Simulation summary

| Formula | System | Functional | Remark | Isotropic ²⁹Si hyperfine coupling a [MHz] | Axial ²⁹Si hyperfine coupling b (A∥ = a + 2b) [MHz] |
|---|---|---|---|---|---|
| Si | complex of a substitutional B impurity and the Mn interstitial, charge 0, spin 2, about Cs symmetry, nucleus: Si with 1 B at 2.08 Å and 3 Si at 2.39 Å, 4.32 Å from the atom with the most spin | DD-PBE0 on HSE06 geometries | the isotropic part lacks core polarization | -10.5 | -0.69 |